{"compound": "reaction [Pd(NO3)(H2O)3]⁺ + NO3⁻ ⇌ [Pd(NO3)2(H2O)2] + H2O in water", "system": "ligand, in any protonation state: nitrate", "method": "r2SCAN-D4/SMD//B3LYP-D4 with 12 explicit outer waters", "remark": "the same calculation in ωB97M-V/SMD missed its lab check; the method's mean absolute error on like measurements is 2.9 log units", "log10 of the binding constant at 25 °C": 3.4}
{"compound": "[Ru(C3H4N2)2(H2O)4]³⁺ + C3H4N2 ⇌ [Ru(C3H4N2)3(H2O)3]³⁺ + H2O in water", "system": "ligand, in any protonation state: imidazole", "method": "ωB97M-V/SMD//B3LYP-D4 with no outer waters", "remark": "this method missed its lab check; the method's mean absolute error on like measurements is 9.3 log units", "log10 of the binding constant at 25 °C": 10.0, "standard Gibbs energy of reaction at 25 °C [kJ/mol]": -57.1}